(101̄4) MnCl₂ surface, reaction Mn* + 2 Cl* + HI(g) → Mn vacancy + MnClI(g) + HCl(g) at a top Mn atom (originally bonded to 5 Cl), 1.58 nm² surface cell by HSE06-D3(BJ)//r2SCAN+rVV10 (remark: r2SCAN+rVV10 missed its lab check on which materials etch) => overall reaction energy per atom removed 2.85 eV